Calculated properties

Compound; Symmetry; System; Method; Density of states within about 0.4 eV of the Fermi energy [states/eV per atom]
Yb-Zn compound YbZn11; I41/amd; neutral Yb-on-Zn antisite defect (site 2 of 3), 24-atom supercell; HSE06; 0.229